First-principles data

clean wurtzite ZnO(10-10), Mo atom (bonded to 6 F, and to O of the surface) of intact adsorbed MoF6, adsorbed at a surface density of 0.75 × 10¹⁴ per cm² by PBEsol ΔSCF on r2SCAN+rVV10 geometries (remark: not checked against measurements; at best metastable, as a reacted form is lower; a bond of the surface opens; less sure, as electrons probably drifted into a level that the hole pulls down; less sure for a transition metal in a compound) -> Mo 3d5/2 binding energy shift relative to Mo bonded to 6 F in gas-phase MoF6 -4.50 eV
clean InP(110), Mo atom (bonded to 6 F, and to P of the surface) of intact adsorbed MoF6, adsorbed at a surface density of 0.68 × 10¹⁴ per cm² by r2SCAN ΔSCF on r2SCAN+rVV10 geometries (remark: not checked against measurements; less sure, as electrons probably drifted into a level that the hole pulls down; less sure for a transition metal in a compound) -> Mo 3d5/2 binding energy shift relative to Mo bonded to 6 F in gas-phase MoF6 -5.83 eV, core-hole screening part of the Mo 3d5/2 CLS relative to Mo coordinated to 6 F in an isolated MoF6 molecule -4.28 eV
F-terminated amorphous HfO2 (6.7 F nm⁻²), Mo atom (bonded to 6 F, and to O of the surface) of intact adsorbed MoF6, adsorbed at a surface density of 0.84 × 10¹⁴ per cm² by r2SCAN ΔSCF on r2SCAN+rVV10 geometries (remark: not checked against measurements; one small patch, and a learned potential made the glass; the surface is metastable, as it has a lower form; a bond of the surface opens; less sure, as electrons probably drifted into a level that the hole pulls down; less sure for a transition metal in a compound) -> Mo 3d5/2 binding energy shift relative to Mo bonded to 6 F in gas-phase MoF6 -3.45 eV, core-hole screening part of the Mo 3d5/2 CLS relative to Mo coordinated to 6 F in an isolated MoF6 molecule -2.18 eV
clean (001)-oriented monoclinic ZrO2 surface, Mo atom (in ClMoO2; bonded to 2 O and Cl, and to 2 O of the surface) of reacted MoO2Cl2 (split into ClMoO2 (on O and Zr) and Cl (on Zr)), adsorbed at a surface density of 0.93 × 10¹⁴ per cm² by r2SCAN ΔSCF on r2SCAN+rVV10 geometries (remark: not checked against measurements; the surface is metastable, as it has a lower form; other products may be lower; less sure, as electrons probably drifted into a level that the hole pulls down; less sure for a transition metal in a compound) -> chemical shift of the molybdenum 3d5/2 binding energy relative to Mo with 2 O and 2 Cl neighbours in MoO2Cl2 vapour -1.30 eV, final-state (relaxation) contribution to the Mo 3d5/2 binding-energy shift vs Mo bound to 2 O and 2 Cl in gaseous MoO2Cl2 -1.97 eV